GGA-PBEsol gives Mg5ZnO6 [C2/m] a calculated widest gap near the Fermi level of 3.422 eV and a calculated gap between filled and empty levels of 3.422 eV.
GGA-PBEsol gives the (100) face of VO$_{2}$(R) (6.8 Å film) a density of states within about 0.2 eV of the Fermi level of 0.427 states/eV per atom and a largest spin moment on one atom of 1.443 μB.
PBE0@PBE gives Ta$_{2}$O$_{5}$(010) surface [Cmmm, orthorhombic] (13.1 Å film) a calculated band gap of 3.46 eV. Measurements on bulk Ta2O5 (phase not stated) find a band gap of 4.2 eV (300 K).
GGA-PBEsol predicts that a neutral O monovacancy (VO) (next to 1 Cd and 3 Ga) in Ga$_{3}$InCdMgO$_{8}$ [R3m, rhombohedral] (28-atom cell) has a mean outward shift of the defect site's first shell of neighbours of -0.099 Å and a largest shift of a host atom of 0.462 Å.
GGA-PBEsol gives a substitutional Ga impurity at the As site (GaAs) in ThCr2Si2-type Ru$_{2}$BaAs$_{2}$ (1 in 10) a density of states within about 0.4 eV of the Fermi level of 0.406 states/eV per atom.
r2SCAN+D3(BJ) predicts that SiC(100) surface [C2/m, monoclinic] (14.9 Å film) has a surface energy of 1.66 J/m2. Experiment gives SiC (phase not stated) a mean surface energy of 2.8 J/m² (ceramic).
WC predicts that neutral antisite P on the Ga sublattice (PGa) (site 2 of 6) in Ga$_{3}$PAs$_{2}$ [P3m1, trigonal] (36-atom cell, from the pure elements) (remark: doubtful: it includes the strain energy of another functional's geometry) has a formation energy of 2.55 eV.
rev-vdW-DF2 predicts that VMoS$_{4}$ [P$\bar{6}$m2, hexagonal] has a lattice constant a of 3.164 Å and a lattice constant c of 12.07 Å.